{"compound": "Ta at the bcc Mo Σ13 (431)[-111] symmetric tilt boundary", "system": "one solute atom per 1.01 nm²", "method": "RPBE", "remark": "only its sign in r2SCAN was checked against measurements", "Rice-Wang change in work of separation per solute atom, solute left in its as-cleaved position (negative if embrittling) [eV]": 0.23}
{"compound": "fcc Cu Σ13 (320)[001] symmetric tilt grain boundary containing H", "system": "one solute atom per 0.69 nm²", "method": "RPBE", "remark": "only its sign in r2SCAN was checked against measurements", "Rice-Wang change in work of separation per solute atom, solute left in its as-cleaved position (negative if embrittling) [eV]": -0.32}